First-principles data

compound, symmetry, system, functional, volume per atom [A^3/atom]
trigonal TiTaW2N4, #156, -, DFT (PBE), 12.3
cubic strontium hafnium oxide, #221, -, DFT (PBEsol), 13.8
trigonal BAl5N5P, #156, uniaxially strained by +0.8% along [0001], DFT-LDA, 10.6
trigonal TaNb4CrN6, #156, uniaxially strained by +0.8% along [11-20], vdW-DF-cx, 10.4
monoclinic NiAl2, #12, biaxially strained by -1.5% in the (001) plane, EAM (force field), 12.9
orthorhombic VPt2Si3, #26, biaxially strained by +2.4% in the (001) plane, PET-OMAD-S (machine-learned potential), 14.6
CdSnO3, R32, +3% biaxial strain in the (11-20) plane, MACE-MPA-0 (machine-learned potential), 13.8
hexagonal MnBC, #187, -, DFT (PBE), 8.2